Y3Co2Zn9 (Immm)
functional: r2SCAN
calculated band gap: 0.0 eV

Ag3Zn4Al4 (P-1, No. 2)
functional: r2SCAN
plasma frequency: 7.30 eV
rms Fermi velocity: 10.5 ×10⁵ m/s
resistivity times mean free path: 10.4 ×10⁻¹⁶ Ω m²
lowest plasma frequency: 6.40 eV
highest plasma frequency: 8.38 eV
resistivity times mean free path along best axis: 8.31 ×10⁻¹⁶ Ω m²

ScHfFe2 (P4/mmm)
functional: r2SCAN
permittivity at 633 nm (ε1): -2.0
permittivity at 633 nm (ε2): 23

Nb4InC2N (P-6m2, No. 187)
functional: r2SCAN
electrons per atom (filled shells, Nb 4d): 3.6
band centre from the Fermi level (filled shells, Nb 4d): -3.59 eV
electrons per atom (filled shells, In 5s): 1.1
band centre from the Fermi level (filled shells, In 5s): -6.17 eV
electrons per atom (filled shells, In 5p): 2.1
band centre from the Fermi level (filled shells, In 5p): -3.47 eV

LaPuN2I (P21/m, No. 11)
functional: r2SCAN
mean Bader charge (La): 1.87 e
mean Bader charge (Pu): 1.97 e
mean Bader charge (N): -1.55 e
mean Bader charge (I): -0.75 e

Ca4Cu3Si (Pmm2, No. 25)
functional: r2SCAN
shear modulus: 23.1 GPa
Young's modulus: 58.8 GPa
Poisson ratio: 0.27
density: 3.28 g/cm³
hydrostatic bulk modulus: 42.9 GPa
universal anisotropy index: 0.42

Sr3Ir4Si4 (Immm)
functional: r2SCAN
electrons per atom (filled shells, Ir 5d): 8.3
band centre from the Fermi level (filled shells, Ir 5d): -2.87 eV
electrons per atom (filled shells, Si 3p): 3.0
band centre from the Fermi level (filled shells, Si 3p): -3.51 eV

Sr2BN2Cl (Pnma, No. 62)
functional: r2SCAN
mean Bader basin volume (Sr): 18.4 Å³
mean Bader basin volume (B): 3.9 Å³
mean Bader basin volume (N): 23.3 Å³
mean Bader basin volume (Cl): 32.2 Å³

ordered RuI2.5Cl0.5 (Amm2, No. 38)
functional: r2SCAN+rVV10
plasma frequency: 0.29 eV
rms Fermi velocity: 1.11 ×10⁵ m/s
resistivity times mean free path: 798 ×10⁻¹⁶ Ω m²
lowest plasma frequency: 0.28 eV
highest plasma frequency: 0.30 eV
resistivity times mean free path along best axis: 728 ×10⁻¹⁶ Ω m²

SrBiCuS3 (P21/m, No. 11)
functional: r2SCAN
mean Bader charge (Sr): 1.54 e
mean Bader charge (Bi): 1.41 e
mean Bader charge (Cu): 0.41 e
mean Bader charge (S): -1.12 e

Yb5Ru19P12 (P-62m, No. 189)
functional: r2SCAN
mean Bader basin volume (Yb): 14.1 Å³
mean Bader basin volume (Ru): 15.4 Å³
mean Bader basin volume (P): 13.8 Å³

MgZr2Co2 (Immm)
functional: r2SCAN
resistivity times mean free path along worst axis: 25.2 ×10⁻¹⁶ Ω m²

AgMo6Se4S4 (P1, No. 1)
functional: r2SCAN
volume: 20 Å³ per atom

Sc8RuZn2 (C2/m, No. 12)
functional: r2SCAN
elastic constant (C46): 1.9 GPa

Pd6ZnSb (P4/mmm, No. 123)
functional: r2SCAN
mean Bader basin volume (Pd): 15.8 Å³
mean Bader basin volume (Zn): 11.5 Å³
mean Bader basin volume (Sb): 16.6 Å³

SrMgSnBr6 (P42nm, No. 102)
functional: r2SCAN+rVV10
energy above hull: 73 meV/atom
cohesive energy: 3.37 eV/atom
density: 3.94 g/cm³
formation energy with spin-orbit coupling: -1.576 eV/atom